Sn at the (11-21)[1-100] symmetric tilt grain boundary in hcp Ru, substituting for Ru, 2.39 solute atoms per nm²
functional: DFT (r2SCAN)
d_min(Sn-Ru): 2.59 Å
Q_Bader of solute Sn: 0.64 e
grain boundary expansion relative to the clean boundary, measured along the boundary normal: 0.07 Å

Sn occupying Al sites at a symmetric tilt boundary in CsCl-type RuAl (Σ = 5, boundary plane (310), tilt axis [001]), 1.18 solute atoms per nm²
functional: DFT (r2SCAN)
d_min(Sn-Ru): 2.61 Å
d_min(Sn-Al): 2.69 Å
Q_Bader of solute Sn: 0.10 e
grain boundary expansion relative to the clean boundary, measured along the boundary normal: 0.09 Å